PBE0-D3(BJ)//ωB97X-D3(BJ) run on the gas-phase dissociative ionization e⁻ + Ge(OH)(acac) → Ge(OH) + acac⁺ (rearranged) + 2 e⁻, acac: acetylacetonato (remark: not checked against measurements) finished: thermochemical threshold energy at 0 K = 12.37 eV
RPBE//rev-vdW-DF2 run on H2 adsorbed on Rh(111) precovered with 7.0 Cl per nm², 1.01 nm² cell (remark: a rough estimate, and no saddle) finished: energy to press the molecule through the layer, relative to the gas = 0.48 eV
ωB97M-V/SMD//B3LYP-D4 run on the first transition state in the aqueous cleavage of the Si-Si bond of Si(OSiH3)(SiH3)2-SiH3 (a cluster model of silicon under its native oxide) by HF2⁻, 3 further explicit waters, etchant at 1 mol/L, direct path with no adduct; at this point: Si-F forms, Si-Si breaks and H transfer finished: Si-Si Wiberg bond order (bond to the leaving group) = 0.28, intrinsic atomic orbital charge on the central Si = 1.04 e, intrinsic atomic orbital charge on the leaving Si = -0.12 e, Si-F Wiberg bond order (forming bond) = 0.54
vdW-DF2 run on Ni(PF3)4 adsorbed on bare Cu(111), coverage 1.14 per nm², reacted: split into NiP3F9 (on Cu) and PF3 (on Cu), 1 Ni-P bond opened (remark: the same calculation in r2SCAN+rVV10 missed its lab check; other products may be lower) finished: reactive adsorption energy from the gas (negative if exothermic) = -0.67 eV
GGA-PBEsol run on wurtzite GaN with Be on 8.33% of the cation sites and Zr on 8.33% of the cation sites, stress-free, one quasi-random Ga40Be4Zr4N48 cell, single domain (remark: not checked against measurements) finished: piezoelectric constant e33 = 1.01 C/m², piezoelectric constant e31 = -0.44 C/m², piezoelectric constant e15 = -0.28 C/m², piezoelectric constant e31,f of a clamped film = -0.77 C/m²
GGA-PBEsol run on wurtzite-type AlN with magnesium substituted on 12.5% and tin on 12.5% of the cation sites, zero stress, single Al36Mg6Sn6N48 SQS, monodomain state (remark: the same calculation in r2SCAN+rVV10 missed its lab check) finished: piezoelectric constant d33 = 7.9 pm/V, piezoelectric constant d31 = -3.3 pm/V, piezoelectric constant d15 = -4.1 pm/V, piezoelectric constant d33,f of a clamped film (along c) = 5.66 pm/V
B2GP-PLYP-D3(BJ)//ωB97X-D3(BJ) run on electron-attachment-induced dissociation of vapor-phase C2F5CH=CH2 into CF3CFCHCH2⁻ and neutral F, parent molecule: 3,3,4,4,4-pentafluoro-1-butene (remark: not checked against measurements) finished: thermochemical threshold energy at 0 K = 2.85 eV
LAK on r²SCAN geometries run on amorphous In-Ga-Zn oxide (In:Ga:Zn = 10:1:1), In atom (bonded to 5 O at 2.12 to 2.28 Å), defect-free, quenched sample 4 (remark: such values missed their lab check, which had only other elements; a learned potential made the glass) finished: quadrupole coupling C_Q of ¹¹⁵In = 92 MHz
RPBE//rev-vdW-DF2 run on AlH(N(CH3)2)2 adsorbed on Al-terminated γ-TiAl(110) (remark: the same calculation in rev-vdW-DF2 missed its lab check on binding energies) finished: harmonic free energy of adsorption at 10 Pa (200 °C) = -0.06 eV, harmonic free energy of adsorption at 10 Pa (300 °C) = 0.26 eV, harmonic free energy of adsorption at 10 Pa (400 °C) = 0.57 eV
RPBE run on pseudomorphic Cu on Pd(100) (remark: the same calculation in r2SCAN+rVV10 missed its lab check on wetting; the program warned about an electronic state; the slab's magnetism may be an artefact) finished: energy per atom to add monolayer 1 from the unstrained bulk metal (negative if it wets) = -0.14 eV, energy per atom to add monolayer 2 from the unstrained bulk metal = 0.00 eV, energy per atom to add monolayer 3 from the unstrained bulk metal = 0.02 eV, change in surface energy from the first monolayer, against the bulk metal = -0.28 J/m², binding energy per atom of the first monolayer against free atoms (positive if bound) = 3.18 eV, energy per atom to bury the first monolayer under the substrate's top layer = -0.11 eV
HSE run on interstitial O inside the layer in free-standing monolayer 2H-WSe2 (remark: not checked against measurements) finished: binding energy of the free neutral atom to the sheet (positive if bound) = 2.57 eV
GGA-PBEsol run on cubic Laves phase HfW2, relaxed using the r2SCAN functional finished: product ρλ of resistivity and mean free path (constant mean free path) = 15.0 ×10⁻¹⁶ Ω m²
HSE06 on r²SCAN geometries run on amorphous In-Zn oxide (In:Zn = 1:3), In atom (with a share of the trapped electrons; neighbours O at 2.16, 2.19, 2.22 and 2.28 Å; nearest metal Zn at 2.77 Å; 1.89 Å from the defect) at an O vacancy (charge 0; the missing O was bonded to 2 In and 2 Zn; nearest metals Zn at 1.5 Å, In at 1.9 Å, In at 2.4 Å, Zn at 2.6 Å and Zn at 3.0 Å) (remark: such values missed their lab check, which had only other elements; a learned potential made the glass; it may ionize in a larger cell; includes a lasting rearrangement of the glass) finished: quadrupole coupling C_Q of ¹¹⁵In = 311 MHz, field-gradient asymmetry η = 0.61
PBE0-D3(BJ) on r²SCAN+rVV10 geometries run on non-crystalline ZrO2, one N2 molecule, bottleneck of one cell, ring = 6 Zr + 6 O, d(bottleneck center–nearest atom) = 1.32 Å in the unperturbed host, guest–host d_min = 2.09 Å for N···O (remark: not checked against measurements; a learned potential made the glass; bonds of the glass change; for the intact gas, which may also react with the glass; a lower path may be missing) finished: barrier to permeation (highest point of the easiest path through the glass, relative to the free gas) = 5.42 eV, barrier to diffusion (highest point of the easiest path through the glass, relative to the lowest site) = 4.27 eV
LDA run on Sr:ZrO2 in the antipolar Pbca phase, 3.12 cation% Sr, with compensating V_O on 1.56% of O sites, epitaxially strained to the (111) plane of the polar phase at +3% biaxial strain, in its own lowest-energy orientation, single Zr31SrO63 SQS (remark: not checked against measurements) finished: theoretical band gap (counting any defect levels) = 3.59 eV
transition-state theory on rev-vdW-DF2//r²SCAN+rVV10 run on bare TiSi2(001) in the C54 phase, reaction MoO2Cl2 → MoO2Cl* + Cl* at a full inhibitor layer of acetic acid (bound by AcOH → C2H3O2* + H*; 3.2 per nm²), less one molecule per cell,, 1.57 nm² supercell, gas pressure 10 Pa (remark: not checked against measurements; the slab has a lower form; with estimated vibrations) finished: log10 of the rate constant of the reaction from the adsorbed state in s⁻¹ (400 °C) = 12.6
r²SCAN run on NbAs in I4_1md, No. 109 (remark: not checked against measurements) finished: bulk ballistic conductance per area at 300 K (along [110]) = 0.0562 ×10¹⁵ S/m²
B2GP-PLYP-D3(BJ)//ωB97X-D3(BJ) run on dissociative electron ionization of gaseous Sr(allyl) to Sr⁺, an allyl radical and 2 electrons (remark: not checked against measurements) finished: thermochemical threshold energy at 0 K = 7.21 eV
optB88-vdW//r²SCAN+rVV10 run on amorphous HfO2 with 6.7×10¹⁴ OH/cm², reaction MoCl5 → MoCl4* + Cl* at a full inhibitor layer of bis(dimethylamino)dimethylsilane (bound by SiMe2(NMe2)2 + H* → SiC4H12N* + C2H7N; 1.7 per nm²), 1.19 nm² supercell (remark: not checked against measurements; a higher saddle may lie on the way; an unconfirmed saddle; one patch of a glass that a learned potential made) finished: transition-state energy (relative to the separated reactants) = -0.48 eV, activation barrier (from the adsorbed state) = 0.42 eV, shift of the transition-state energy by the inhibitor (inhibited less uninhibited surface, each at its best site) = 1.88 eV
harmonic transition-state theory on RPBE//rev-vdW-DF2 run on surface reaction SiF2CH3(a) → CH3(a) + SiF2(a) on Si-terminated MnP-structured RhSi(011) (axes b < a < c) finished: log10 of the forward rate constant in s⁻¹ (200 °C) = 6.2, log10 of the forward rate constant in s⁻¹ (300 °C) = 7.3, log10 of the forward rate constant in s⁻¹ (400 °C) = 8.1, log10 of the backward rate constant in s⁻¹ (300 °C, per site at unit coverages) = 2.3
r²SCAN on r²SCAN+rVV10 geometries run on O dopant on the N sublattice at the (10-10)-plane 180° domain wall in wurtzite AlN, zigzag IDB*, εxx = εyy = +2% with z along the polar axis, charge q = +1, 1 defect per 93 Å² of domain wall, wall displaced as a flat plane (remark: not checked against measurements) finished: barrier for the same area of wall without the defect = 2.541 eV
r²SCAN+rVV10//rev-vdW-DF2 run on cleavage of a bond to Cl in SiClN(C(CH3)(NCH3))(CH3)* forming SiN(C(CH3)(NCH3))(CH3)* and Cl* on CsCl-type RuSi(110) terminated by a mixed Ru/Si layer (remark: not checked against measurements) finished: reaction energy (each species adsorbed separately) = 0.94 eV
r²SCAN+rVV10 with PBEsol's Born charges and ε∞ run on rutile TiO2 supercell (8 formula units) with 1 Ca and 2 Ta substituting for Ti atoms, lowest-energy config. found, zero-stress cell, s.g. Cm, ideal-rutile axes a ≤ b, monodomain, const. strain, 0 K (remark: this method missed its lab check; the cell is polar, so this may be a frozen ferroelectric's response; undoped rutile TiO2 comes out much too soft) finished: lowest principal static permittivity = 61.2, middle principal static permittivity = 109, highest principal static permittivity = 116
r²SCAN+rVV10 run on amorphous SiO2 with 4.1×10¹⁴ OH/cm², bis(ethylbenzene)molybdenum adsorbed on a full inhibitor layer of acetic acid (bound by AcOH + OH* → C2H3O2* + H2O; 3.4 per nm²), 1.45 nm² supercell (remark: not checked against measurements; one patch of a glass that a learned potential made; the slab has a lower form) finished: molecular adsorption energy (negative if bound) = -0.70 eV
GGA-PBEsol run on N on O's site in a stack of amorphous HfO2 between Pt(111) electrodes, 0.9 Å from the electrode's outer plane at interface 1, at a site bonded to 2 Hf + 1 Pt, 9.9×10¹³ per cm² (remark: one site in one model; the defect moves or rebonds away from this site) finished: number of Bader electrons that the electrode gains from the defect = -0.08, Bader charge of the N atom = -0.87 e
vdW-DF2 run on trifluoroacetylacetone (enol) adsorbed on bare RuAl(110), adsorbed without dissociation, 1.00/nm² (remark: the same calculation in r2SCAN+rVV10 missed its lab check) finished: adsorption energy (negative if bound) = -0.74 eV
RPBE run on single Ir adatom on the Co(0001) surface finished: distance to the nearest Co atom (at its lowest site) = 2.36 Å, height above the clean surface's outermost atom (at its lowest site) = 1.84 Å, Bader charge (at its lowest site) = -0.45 e, magnitude of its Hirshfeld spin moment (at its lowest site) = 1.45 μB, energy in the hcp hollow less that in the fcc hollow = -0.110 eV
r²SCAN run on Ta in Im-3m, W migration by the vacancy mechanism, path: the lowest for long-range travel, on Ta's site, paired with a vacancy of Ta (remark: the same calculation in PBEsol missed its lab check) finished: migration volume (positive if pressure raises the barrier) = 0.8 Å³, slope of the migration barrier with tensile biaxial strain in the (110) plane (minimum over orientations) = -15 meV/%, slope of the migration barrier with tensile biaxial strain in the (110) plane (maximum over orientations) = -4 meV/%, slope of the migration barrier with tensile strain under uniaxial stress along [100] = -2 meV/%
HSE06 on r²SCAN geometries run on amorphous InGaZnO4, In atom (neighbours O at 2.11, 2.15, 2.17, 2.19 and 2.24 Å; nearest metal Zn at 3.13 Å; 2.07 Å from the defect) with the most spin in its sphere at an O vacancy (charge +1; the missing O was bonded to 3 In and 1 Ga; nearest metals In at 2.1 Å, In at 2.3 Å, Ga at 2.3 Å, In at 2.5 Å and Ga at 3.4 Å) (remark: a learned potential made the glass; it may ionize in a larger cell; this form is never the stable one in HSE06) finished: net s spin on the atom (in its PAW sphere) = 0.054 electrons, net p spin on the atom (in its PAW sphere) = 0.020 electrons, net d spin on the atom (in its PAW sphere) = 0.004 electrons
PBEsol on rescaled r²SCAN geometries run on Al in Fm-3m, Si-F pair (Si on Al's site and F off-centre on a vacant Al site), 108-site supercell, 3.27 Å apart, on lattice sites 3.99 Å apart, sharing 2 host neighbours, F beside 3 Al (remark: the same calculation in r2SCAN missed its lab check on indium's pairs in Cu and Ag; takes r2SCAN's k-mesh correction, which is too large for this functional; may include binding to the vacancy beside F) finished: binding energy (positive if they attract) = -0.004 eV
r²SCAN+rVV10//rev-vdW-DF2 run on the reaction Ru(dmbd)(CO)3* → Ru(dmbd)(CO)2* + CO* on Ru(0001) precovered with 7.5 O per nm², 1.59 nm² cell, dmbd: 2,3-dimethylbutadiene (remark: the same calculation in rev-vdW-DF2 missed its lab check on clean surfaces' barriers; an adsorbed state may be short-lived) finished: activation barrier from the adsorbed reactant = 0.32 eV
transition-state theory on optB88-vdW//r²SCAN+rVV10 run on bare (111) face of platinum, tetrakis(dimethylamido)hafnium adsorbed on a full inhibitor layer of (dimethylamino)trimethylsilane (bound by SiMe3(NMe2) → SiC5H14N* + ½ H2; 1.8 per nm²), 1.67 nm² supercell (remark: not checked against measurements; with estimated vibrations) finished: Arrhenius activation energy of molecular desorption (250 °C) = 0.84 eV, log10 of the rate constant of molecular desorption in s⁻¹ (150 °C) = 9.1, log10 of the rate constant of molecular desorption in s⁻¹ (250 °C) = 11.1, log10 of the rate constant of molecular desorption in s⁻¹ (350 °C) = 12.3